Calculated properties

YMoN3 [Ama2], (010) surface, 14.4 Å film by r2SCAN → calculated bandgap energy 1.43 eV
N2OZr2 [I4/mmm, #139], (101) facet, 7.5-Å-thick slab by HISS → ionization potential 5.96 eV
Mo4C3 [R3m] by r²SCAN+SOC → electronic density of states near the Fermi level (within about 0.2 eV) 0.509 states/eV per atom
intermetallic SrPdIn4 [P21/m, #11], substitutional La on the Sr site, substituted fraction x = 1/4 by r2SCAN → electronic density of states near the Fermi level (within about 0.4 eV) 0.358 states/eV per atom
magnesium cadmium zinc sulfide MgCd2ZnS4 [R3m, #160], (11-20) facet, 8.0-Å-thick slab by WC → electron affinity χ 3.81 eV
MnSbS2Br [C2/m], Cr substituting for Mn (next to 4 Br and 2 S), 25% Cr by r2SCAN → cell length a 12.72 angstrom, length of lattice vector b 3.819 angstrom, unit-cell parameter c 9.780 angstrom, average bond length at the dopant site (6 nearest neighbors) 2.619 angstrom, relative variation of the volume per atom 0.847 %
CaNiSi3 [I4mm] by HSE06 → electronic density of states near the Fermi level (within about 0.4 eV) 0.232 states/eV per atom
AgBr4ClPb2 [C2/m, #12], (100) facet, 5.9-Å-thick slab by MACE-MPA-0+D3(BJ) (machine-learned potential) → surface energy γ 0.41 J m-2